Computed values

Compound; Space group; System; Functional; D(E) averaged from about 0.2 eV below to about 0.2 eV above EF [states/eV per atom]; avg. Fermi velocity vF [10⁵ m/s]; Spin polarization ratio near the Fermi energy [%]; Largest local spin magnetic moment μ_spin [Bohr magnetons]
intermetallic CrAu3; Pm-3m; biaxially strained by +2% in the (001) plane; TM; 0.439; 5.265; 2.42; 3.789